Calculated properties

formula, system, functional, remark, result
Sc(CH3C(O)CHC(CH2)O)(acac) adsorbed on Al/Sc-terminated Al3Sc(111), acac: acetylacetonate, r2SCAN+rVV10//rev-vdW-DF2, the same calculation in rev-vdW-DF2 missed its lab check, "energy of formation from Sc(s), CH₄(g), H₂O(g) and H₂(g) 5.69 eV"
"N(CH₃)₃ on Ni-terminated δ-Ni₂Si(100), axes b < a < c", -, detailed balance with unit sticking on RPBE//rev-vdW-DF2, the same calculation in rev-vdW-DF2 missed its lab check on binding energies, lg(k_des/s⁻¹) at T = 200 °C 11.6; lg(k_des/s⁻¹) at T = 300 °C 12.5; lg(k_des/s⁻¹) at T = 400 °C 13.0
"In-Ga-Zn oxide (amorphous, 1:1:2 metal atomic ratio)", "Ga atom (bonded to 4 O; 3.53 Å from the defect) at an O vacancy holding two H (charge 0; as two H on metals; the missing O was bonded to 1 In, 1 Ga and 2 Zn; nearest metals In at 1.9 Å, Zn at 2.4 Å, Zn at 2.4 Å, Ga at 2.7 Å and Zn at 3.4 Å)", LAK on r2SCAN geometries, such values missed their lab check; a learned potential made the glass; includes a lasting rearrangement of the glass, quadrupole interaction constant C_Q of the ⁷¹Ga nucleus 26.1 MHz
amorphous TiO₂ surface with an OH density of 4.1 nm⁻², "reaction O-H* + HfCl4 → O-HfCl3* + HCl at a full inhibitor layer of 3-hexyne (bound by hexyne + H* → C6H11*; 2.7 per nm²), less one molecule per cell,, 1.46 nm² supercell, gas pressure 10 Pa", transition-state theory on r2SCAN+rVV10, not checked against measurements; one patch of a glass that a learned potential made; the separated products may be too high; with estimated vibrations, "Arrhenius activation energy for product desorption into the gas phase at 250 °C 0.56 eV; lg(A/s⁻¹), desorption of the gaseous product, T = 250 °C 15.8; log10 of the rate coefficient for desorption of the gaseous product in s⁻¹ at 250 °C 10.4"
hydroxylated α-Al₂O₃(0001) with 15.3 bridging OH/nm², "reaction O-SiMe3* + Al2Me6 → O-Al2Me5* + SiMe4 (inhibitor's displacement; following O-H* + SiMe3(NMe2) → O-SiMe3* + HNMe2; the grafted Si is bonded to one O of the surface), 1.37 nm² surface cell", RPBE//r2SCAN+rVV10, not checked against measurements; a higher saddle may lie on the way; a lower path may exist; crowded by its periodic images; other bonds change too, activation energy with respect to the adsorbed reactant 3.18 eV; E_TS relative to separated reactants 3.59 eV; ΔE‡_rev (adsorbed products) 4.03 eV; overall energy barrier including desorption (largest rise from any state to a later one) 3.59 eV
dissociative ionization of gas-phase CH₂ClI by electron impact to give CH₂I⁺ + Cl + 2e⁻, -, r2SCAN-D4//ωB97X-D3(BJ), -, 0 K thermochemical limit for the reaction 11.73 eV
gas-phase reaction [In(NMe2)]2 → 2 In(NMe2), -, PBE0-D3(BJ), not checked against measurements, "ΔH_diss(298 K) 109.1 kJ/mol; ΔS(298 K, 1 bar) for the reaction 170 J/(mol K)"
electron attachment to an isolated Os(OH)₃ molecule with dissociation into neutral Os(OH)₂ and the OH⁻ anion, -, CCSD(T)//ωB97X-D3(BJ), "not checked against measurements; includes a large, rough spin-orbit shift; a ground state's spin is unsure", 0 K thermochemical limit for the reaction 1.67 eV
OSG (SiCOH) with one methyl group per three Si atoms (modeled as Si₃₀C₁₀O₅₅H₃₀), "reaction Si-O + H2 → Si-H + H-O of one molecule with one Si-O bond, at one 1.63 Å bond picked for a low product, with the attacked Si bonded to 3 O and 1 C, and the leaving O to 2 Si at an angle of 145° to the bond, in the product", r2SCAN+rVV10, the glass is a bond-switching model, Bader effective charge of the Si being attacked 3.01 e; net Bader charge on the departing O -1.48 e; Bader charge q of the attacking H from the incoming molecule -0.66 e; Bader charge of the transferred hydrogen 0.66 e
Zr₂Al₂O₇ with an amorphous structure, "reaction Al-O + NH3 → Al-NH2 + H-O of one molecule with one Al-O bond, one representative site: d(Al–O) = 1.78 Å, attacked Al neighbors 5 O, leaving O neighbors 2 Al + 1 Zr, ∠Al–O–X = 95°, 136° from this bond", transition-state theory on r2SCAN+rVV10, not checked against measurements; a learned potential made the glass; other bonds change too; may be several orders of magnitude too high; the search is unsure in glasses with a metal; the attacked bond doesn't fully break; includes a lasting rearrangement of the glass; no tunnelling or back reaction, "base-10 logarithm of the per-bond reaction rate in s⁻¹ under equilibrium with the gas phase (p = 1 bar, T = 25 °C) -40.5"
amorphous In-Zn oxide (In:Zn = 1:3), "Zn atom (neighbours O at 1.91, 1.94 and 2.05 Å; nearest metal Zn at 2.74 Å; 3.91 Å from the defect) at interstitial H (charge +1; as a hydroxyl; nearest metals Zn at 2.3 Å, Zn at 2.4 Å, Zn at 2.5 Å, Zn at 2.6 Å and Zn at 2.7 Å)", r2SCAN ΔSCF, "not checked against measurements; a learned potential made the glass; without the cell's charged background, about 0.2 eV higher per unit of positive charge", Zn 2p core-level binding energy shift relative to the Zn average in the defect-free film 0.96 eV
"bare, unpassivated (110) NiAl", "Si atom (in CH3Cl2Si; bonded to C and 2 Cl, and to Ni of the surface) of reacted SiMeCl3 (split into CH3Cl2Si (on Ni) and Cl (on Al and Ni)), surface coverage 1.08 nm⁻²", r2SCAN on r2SCAN+rVV10 geometries, other products may be lower, "ground-state Bader charge of Si 2.01 e; Q_Bader of Si (final state, incl. core-hole charge) 1.12 e; Bader electrons gained by the adsorbate upon core-hole creation (overestimates the charge transfer) 1.06"
fcc rhodium, -, TASK, not checked against measurements, "Sharvin conductance per unit area through the (001) plane 2.42 ×10¹⁵ S/m²; Sharvin conductance per unit area through the (110) plane 2.36 ×10¹⁵ S/m²; Sharvin conductance per unit area through the (111) plane 2.25 ×10¹⁵ S/m²; mean ballistic G/A, averaged over all planes 2.36 ×10¹⁵ S/m²"
polar o-HfO₂ with 37.5% of the cations replaced by Ce, "no applied stress, one quasirandom Hf₂₀Ce₁₂O₆₄ supercell, single-domain homogeneous reversal by way of the T phase (P4_2/nmc)", HSE06 on r2SCAN+rVV10 geometries, not checked against measurements; the polar phase is strongly distorted, activation barrier for ferroelectric switching 6.1 meV per formula unit
β-silicon nitride, "P(Si), charge -2, spin 1/2, about C1 symmetry, nucleus: Si with 4 N at 1.72 to 1.74 Å, 5.18 Å from the atom with the most spin", PBEsol on HSE06 geometries, this charge is never the stable one; the isotropic part lacks core polarization, ²⁹Si isotropic hf coupling (A_xx + A_yy + A_zz)/3 -7.84 MHz; ²⁹Si anisotropic HFCC A_aniso (A∥ = A_iso + 2A_aniso) -0.39 MHz
m-HfO₂(001) surface hydroxylated with 7.6 bridge-bonded OH per nm², "reaction O-H* + ZrCp(NMe2)3 → O-Zr(C5H5)(NMe2)2* + HNMe2 (first ligand exchange), 1.06 nm² surface cell", r2SCAN+rVV10, not checked against measurements, "adsorption energy before reaction, E(adsorbed) − E(separated) -1.41 eV; reaction energy ΔE, separated reactants → separated products -1.99 eV; reaction energy at the most stable site found, from separated reactants to separated products -2.49 eV; reaction energy ΔE, separated reactants → adsorbed products (before desorption) -1.71 eV"
the reaction Co(PF2)(PF3)2* → Co(PF3)2* + PF2* on Al/Co-terminated CoAl(110), -, optB88-vdW//rev-vdW-DF2, this method puts whole depositions too far uphill; the program warned about an electronic state, ΔE_rxn (species adsorbed separately) 0.02 eV
"1,3-dimethylimidazol-2-ylidene adsorbed on TiN(111), with a full layer of O in the places of the next N", "adsorbed without dissociation, 1.08/nm²", r2SCAN+rVV10, an idealized termination; a bond of the surface opens, "total Bader charge summed over the adsorbate atoms, net of nuclear charge 0.23 e; work function change upon adsorption -3.18 eV"
TiI(a) → Ti(a) + I(a) dissociation step on the Al-terminated Al₃Ti(110) facet, -, optB88-vdW//rev-vdW-DF2, the same calculation in rev-vdW-DF2 missed its lab check, activation energy from the adsorbed reactant 0.83 eV
amorphous Ga-Zn oxide (Ga:Zn = 1:1), "O atom (neighbours Ga at 1.84 Å (which has 4 O), Ga at 1.86 Å (4 O), Zn at 2.02 Å (4 O)), defect-free, quenched sample 2", r2SCAN, not checked against measurements; a learned potential made the glass, O 1s BE shift (initial state only) vs. mean O BE of the defect-free film 0.13 eV
surface dissociation step CH₃CHCHC* + * → CH₂CHCHC* + H* on Al/Ir-terminated IrAl(110), -, rev-vdW-DF2, -, "TS C···H distance (bond cleavage) 1.48 Å; ν_imag of the transition state (magnitude, slab frozen) 874 cm⁻¹; net atomic Bader charges summed over the adsorbate in the transition state -0.67 e; ΔE_ZPE‡ for the forward reaction -0.19 eV"
peroxy linkage formed by self-trapped holes (charge state +2) in an amorphous oxide of In and Ga in the atomic ratio 2:1, "on atoms within a few Å of an O site at the VBM, initially bonded to Ga (1.86 Å), Ga (1.87 Å) and In (2.15 Å)", HISS, "a learned potential made the glass; not checked against measurements, and a related check on crystals missed; one site in one model", transition level (+2/0) below E_c 1.72 eV; transition level (+2/0) above E_v 1.75 eV
"180° polarization domain wall on the (010) plane of orthorhombic Hf₀.₅Zr₀.₅O₂ (space group No. 29, Pca2_1)", "with the tetragonal pattern kept and the polar layers in register, cations ordered in planes that alternate along b", PBEsol, not checked against measurements, "E_DW 351.6 mJ/m²; barrier for rigid one-step wall motion, O staying in its cation tetrahedron 46.9 mJ/m²; polarization step across the wall, oxygen staying in its cation tetrahedron 109.1 μC/cm2"
LaCl₃ (101̄0) surface, "reaction La* + 3 Cl* + 3 H2(g) → La vacancy + LaH3(g) + 3 HCl(g) at a top La atom (originally bonded to 8 Cl), 1.96 nm² surface cell", ωB97M-V//r2SCAN+rVV10, r2SCAN+rVV10 missed its lab check on which materials etch, ΔE_rxn per atom removed (overall reaction) 12.66 eV
"Si0.5Ge0.5(100)-(2×1), with one H on each dimer atom", "reaction Si-H* + TiCl4 → Si-TiCl3* + HCl (ligand exchange on a hydrogen-ended surface), 1.22 nm² cell", HSE06-D3(BJ)//r2SCAN+rVV10, not checked against measurements; one random arrangement of the alloy, "adsorption energy before reaction, E(adsorbed) − E(separated) -0.61 eV; reaction energy ΔE, separated reactants → separated products 0.72 eV; reaction energy ΔE, separated reactants → adsorbed products (before desorption) 0.52 eV; product desorption energy 0.19 eV"
clean AlAs(110), "band of the rock of CH3 bonded to C (the 2nd highest in wavenumber of 3 such; 2 modes per cell) at the reacting site after the step AsH2C(CH3)3(g) → AsHC(CH3)3* + H* (at two bonded surface atoms (bare Al and bare As)), cell area 1.4 nm²", r2SCAN+rVV10, not checked against measurements; the product may have lower forms, per-cell infrared absorption intensity for light polarized normal to the surface 1.0 km/mol
BH₂OC(CH₃)(CHC(CH₃)(O))* → acac* + BH₂* on Mo(111), acac: acetylacetonate, rev-vdW-DF2, -, "TS B···O distance (bond cleavage) 1.92 Å; ν_imag of the transition state (magnitude, slab frozen) 289 cm⁻¹; net atomic Bader charges summed over the adsorbate in the transition state -1.82 e; ΔE_ZPE‡ for the forward reaction 0.02 eV"
breaking of the silicon–silicon bond in Si(SiH₃)₂(OH)-SiH₃ (a molecular model of silicon) by HF together with HCl in water, "associative mechanism, 3 additional explicit waters, preformed etchant complex at 1 mol/L", ωB97M-V/SMD//B3LYP-D4, this method missed its lab check, relative electronic energy of the pre-reactive complex (separated reactants set to zero) -47.5 kJ/mol; electronic energy of the first saddle point (Si–F bond making with 2 H transfers) relative to the separated-reactant asymptote 12.8 kJ/mol; electronic energy change on forming the intermediate adduct from the isolated reactants 8.9 kJ/mol; electronic energy of the second transition state relative to the separated reactants (Si-Si breaks and 2 H transfers) 54.1 kJ/mol; ΔE_elec of the product complex vs. separated reactants -147.8 kJ/mol
gaseous Si(vinyl)F3, name: trifluoro(vinyl)silane, ωB97X-D3(BJ), -, Hirshfeld partial charge on silicon 0.59 e; net Hirshfeld charge of the vinyl fragment -0.04 e; Hirshfeld partial charge on each fluorine atom -0.19 e
gas-phase reaction MoO2(Me-amd)2 → MoO2(Me-amd) + Me-amd, "Me-amd: N,N'-dimethylacetamidinato", PBE0-D3(BJ), not checked against measurements, "ΔH_diss(298 K) of the bond 262.6 kJ/mol; ΔS(298 K, 1 bar) for the reaction 211 J/(mol K)"
"methylated amorphous SiO₂ as a model for SiOCH, with 2.8 Si–CH₃ nm⁻² and 1.4 OH nm⁻²", "reaction O-H* + Ru(tmm)(CO)3 → O-Ru(CO)3(tmm·H)* (Ru(tmm)(CO)3 = tricarbonyl(trimethylenemethane)ruthenium) at a full inhibitor layer of (dimethylamino)trimethylsilane (bound by SiMe3(NMe2) + H* → SiC3H9* + C2H7N; 0.7 per nm²), 1.45 nm² supercell", r2SCAN+rVV10, not checked against measurements; one patch of a glass that a learned potential made; the slab may have a lower form, "E_TS relative to the separated reactants 1.28 eV; energy barrier with respect to the adsorbed state 1.83 eV; TS energy on the inhibited surface relative to that on the uninhibited surface, each at its best site 0.83 eV; adsorbed-product state energy with respect to the isolated reactants 0.30 eV"
amorphous phase of InGaZnO₄ (270 K/ps quench), "Ga atom (bonded to 4 O; 3.69 Å from the defect) at interstitial H (charge -1; as a hydroxyl; nearest metals Ga at 2.3 Å, Ga at 2.6 Å, In at 2.9 Å, Ga at 2.9 Å and Zn at 3.0 Å)", LAK on r2SCAN geometries, "such values missed their lab check; a learned potential made the glass; metals trap two of the electrons, and in HSE06 such forms are almost never as stable as charge +1; includes a lasting rearrangement of the glass", quadrupole interaction constant C_Q of the ⁷¹Ga nucleus 15.9 MHz